We ran r2SCAN+rVV10 with HSE06 band edges on yttrium orthovanadate (100) (I41/amd) on a gadolinium vanadate (100) (I41/amd) substrate (remark: 4f levels left out) and found that its valence band offset Ev(YVO4) − Ev(GdVO4) is 0.0175 eV and its conduction band offset Ec(YVO4) − Ec(GdVO4) is 0.0119 eV.
We ran r2SCAN+rVV10 with HSE06 band edges on Fm-3m Ar(110) on C2221 Y3TaO7(100), fit 3 and found that its valence band offset Ev(Ar) − Ev(Y3TaO7) is -5.53 eV and its conduction band offset Ec(Ar) − Ec(Y3TaO7) is -0.189 eV.